Calculations on AuCdGaTe3 (Cm) with DFT (r2SCAN) yield a lowest optical-branch frequency at the BZ center (negative for an imaginary mode) of 20.64 cm^-1.
Calculations on MgAg2GeS4 (I-4) with DFT (r2SCAN) yield a density of 4.104 g/cm^3, an average distance from each atom to its closest neighbor of 2.338 angstrom, a cell length a of 5.747 angstrom, a unit cell dimension c of 10.80 angstrom and a mean bond length between the Ge site and its 4 nearest neighbours of 2.229 angstrom.
With DFT (r2SCAN), we obtain for ordered Mg2Sn0.5Ge0.5O4 (F-43m) a lowest optical-branch frequency at the BZ center (negative for an imaginary mode) of 163.5 cm^-1, a one-third of the trace of the high-frequency dielectric tensor of 3.321, a static refractive index n(0) averaged over directions of 1.822 and a birefringence Δn (ne − no) of 0.000.
Calculations on Sn2PbSi (C2/m) with DFT (r2SCAN) yield a cell volume per atom of 32.3 Å³ per atom.
Calculations on Pb4SnS4Se (R-3m) with rev-vdW-DF2 yield an enthalpy of formation of -0.66 eV/atom.
With DFT-PBEsol, we obtain for La2Cu (R-3m) an enthalpy of formation of 0.10 eV/atom.
With HSE06+D3(BJ), we obtain for Zr2TiS3H3Cl3 (Cm) a cell volume per atom of 15.3 Å³ per atom.
Calculations on ScIn2GaN4 (C2/m) (+1.5% biaxial strain in the (010) plane) with DFT (r2SCAN) yield an E_strained − E_unstrained of 6.429 meV/atom and a mean in-plane stress σ∥ (positive = tensile) of 5.788 GPa.
Calculations on Ti4AuC2Sb (P-6m2) with DFT (r2SCAN) yield an enthalpy of formation of -0.78 eV/atom.
With PET-OMat-S+D3(BJ) (machine-learned potential), we obtain for OsPSb (Pmn21) an arithmetic mean of the Voigt and Reuss shear moduli of 115.4 GPa, a VRH-averaged elastic modulus E of 282.2 GPa, a Voigt-Reuss-Hill Poisson ratio ν_VRH of 0.223, a longitudinal sound speed in the polycrystalline material of 5.503 km/s, a transverse elastic wave velocity in the polycrystal of 3.288 km/s and a Debye temperature from elastic wave velocities of 415.1 K.
With DFT-PBEsol, we obtain for ordered Sn0.4Si0.6 (R-3m) a lowest optical-branch frequency at the BZ center (negative for an imaginary mode) of 40.78 cm^-1, a directionally averaged lattice thermal conductivity κL at 300 K of 29.08 W/mK, an in-plane (⊥ c) lattice thermal conductivity at 300 K of 32.91 W/mK, a lattice thermal conductivity κL along c at 300 K of 21.41 W/mK and a mean κ_lat of the monoisotopic crystal at T = 300 K of 32.19 W/mK.
Calculations on MgZr2O5 (Cmcm) with DFT-PBEsol (remark: without LO-TO splitting) yield a top zone-centre optical mode of 715 cm^-1.
Calculations on TiBiSe2 (P-6m2) with rSCAN (remark: doubtful) yield a DOS near EF (about ±0.2 eV) of 0.321 states/eV per atom.
With hybrid DFT (HSE06), we obtain for PbSc2RuO6 (R3) (-1% biaxial strain in the (0001) plane) a cell volume per atom of 12.5 Å³ per atom.
When SnO2 (tetragonal, P42/mnm) is measured, the band gap is 3.54 eV (300 K). Calculations on SnO2 (Cc) with DFT-PBEsol yield a calculated bandgap energy of 2.21 eV.
With r2SCAN+D3(BJ), we obtain for HfZr2GeO8 (I-42m) a one-third of the trace of the high-frequency dielectric tensor of 4.690, a static refractive index n(0) averaged over directions of 2.166 and a birefringence Δn (ne − no) of -0.090.
With BEEF-vdW, we obtain for YTiBr6 (R3) an enthalpy of formation of -1.75 eV/atom.
Calculations on Y3LiNiCuAl3 (P-6) with DFT-PBEsol yield an elastic constant C33 of 113.9 GPa, an elastic constant C44 of 46.16 GPa, a Voigt-Reuss-Hill Poisson ratio ν_VRH of 0.299, a longitudinal sound speed in the polycrystalline material of 5.088 km/s, a transverse elastic wave velocity in the polycrystal of 2.725 km/s and a Debye temperature from elastic wave velocities of 339.9 K.
Calculations on Ba2Rh2Zn (R-3m) ((0001) plane strained biaxially by -0.8%) with PET-OMat-S (machine-learned potential) (remark: without LO-TO splitting) yield a top zone-centre optical mode of 209 cm^-1.
With MACE-MPA-0 (machine-learned potential), we obtain for Nb3Co (Fm-3m) a B0 of 218 GPa.
Calculations on Li4AgCl5 (R3m) (+2% strain along the [1-100] axis, no transverse cell relaxation) with HSE12s yield a calculated bandgap energy of 4.39 eV.
With DFT-PBEsol, we obtain for ordered Sn0.5Ge0.5 (C2/m) (pressure: 8 GPa) a lowest optical-branch frequency at the BZ center (negative for an imaginary mode) of 24.56 cm^-1.
Calculations on CrMn2Ru (Fm-3m) (on the lattice of CrMn2Ni) with MACE-MPA-0 (machine-learned potential) (remark: without LO-TO splitting) yield a top zone-centre optical mode of 220 cm^-1.
With DD-r2SCANH, we obtain for SrPbHf2O6 (Imm2) a calculated direct band gap of 5.514 eV.
With DFT (r2SCAN), we obtain for La2AuCuGe2 (P3m1) (remark: doubtful) a c-axis Drude plasma frequency of 0.755 eV and a ρλ along the c-axis of 236.7 10⁻¹⁶ Ω m².
Calculations on Zr2CoAs4 (P-4m2) with OFR2 yield a DOS near EF (about ±0.2 eV) of 0.600 states/eV per atom.
With EAM (force field), we obtain for Mo2PtCu (Pmm2) an arithmetic mean of the Voigt and Reuss shear moduli of 20.04 GPa, a VRH-averaged elastic modulus E of 57.13 GPa, a Voigt-Reuss-Hill Poisson ratio ν_VRH of 0.426, a longitudinal sound speed in the polycrystalline material of 3.539 km/s, a transverse elastic wave velocity in the polycrystal of 1.273 km/s and a Debye temperature from elastic wave velocities of 174.1 K.
Calculations on Ta4Nb2V (Cmmm) with PET-OMAD-S (machine-learned potential) yield a transverse elastic wave velocity in the polycrystal of 1.910 km/s and a Debye temperature from elastic wave velocities of 248.4 K.
With HISS, we obtain for PbCdSTe (R3m) a calculated direct band gap of 2.373 eV and a hole effective mass mh* harmonically averaged over directions of 0.485 m0.
Calculations on Sc3Ru2Tl (P4/mmm) with hybrid DFT (HSE06) yield a DOS near EF (about ±0.2 eV) of 0.367 states/eV per atom.
With DFT (r2SCAN), we obtain for Au3Zn (P4/mmm) an electron-phonon resistivity at 300 K of 7.4 uOhm cm.
Calculations on NiAs-type ScTe ((11-20) plane strained biaxially by +1%) with DFT (r2SCAN) (remark: without LO-TO splitting) yield a top zone-centre optical mode of 207 cm^-1.